Computed values

With DFT-PBEsol, we obtain for rhombohedral ordered Ga0.75Al0.25P0.75Sb0.25 [R3m] a GH of 40.88 GPa, a Young's modulus (Voigt–Reuss–Hill average) of 103.1 GPa, an elastic stiffness constant C11 of 129.2 GPa, an elastic stiffness constant C12 of 43.95 GPa, an elastic stiffness constant C13 of 36.86 GPa and an elastic stiffness constant C33 of 152.2 GPa.
With DFT-PBEsol, we obtain for monoclinic K3AgBr3I [Cm] a GH of 6.22 GPa, a Young's modulus (Voigt–Reuss–Hill average) of 16.21 GPa, a VRH Poisson's ratio of 0.302, a longitudinal sound speed in the polycrystalline material of 2.499 km/s and a transverse acoustic velocity vT in polycrystalline form of 1.331 km/s.
With MACE-MPA-0 (machine-learned potential), we obtain for trigonal RbLiCdO2 [P3m1] a GH of 25.03 GPa, a Young's modulus (Voigt–Reuss–Hill average) of 64.25 GPa, an elastic stiffness constant C11 of 76.68 GPa, an elastic stiffness constant C12 of 27.58 GPa, an elastic stiffness constant C13 of 33.88 GPa and an elastic stiffness constant C33 of 108.8 GPa.
Calculations on orthorhombic ordered Hf0.5Ti0.5C [Pmmn] with PET-OMAD-S (machine-learned potential) yield a GH of 163.9 GPa, a Young's modulus (Voigt–Reuss–Hill average) of 401.8 GPa, a VRH Poisson's ratio of 0.225, a longitudinal sound speed in the polycrystalline material of 7.034 km/s, a transverse acoustic velocity vT in polycrystalline form of 4.188 km/s and an elastic Debye temperature θD of 618.5 K.